boron nitride (space group R3m, no. 160)
functional: r2SCAN+rVV10
minimum CB to CB+1 separation ΔE_min around the CBM: 1.41 eV
smallest principal value of the conduction-band effective mass tensor: 0.43 m_e
effective electron mass m_n* in the direction of largest mass: 0.67 m_e
energy separation between the CBM and the opposite-spin conduction band edge: 0.00 eV
energy separation to the next conduction band at the CBM: 1.59 eV
minimum energy spacing between the highest and second-highest valence bands near the band edge: 0.00 eV

CsGeSe2 (space group C2/m, no. 12)
functional: r2SCAN+rVV10
minimum CB to CB+1 separation ΔE_min around the CBM: 1.05 eV
smallest principal value of the conduction-band effective mass tensor: 0.48 m_e
effective electron mass m_n* in the direction of largest mass: 1.47 m_e
energy separation between the CBM and the opposite-spin conduction band edge: 0.00 eV
energy separation to the next conduction band at the CBM: 1.54 eV
minimum energy spacing between the highest and second-highest valence bands near the band edge: 0.04 eV